Calculated properties

the (001) CsAlSe2 surface (C2/c, No. 15) (11.1 Å thick film) was studied in HSEsol, where its electron affinity equals 2.32 eV.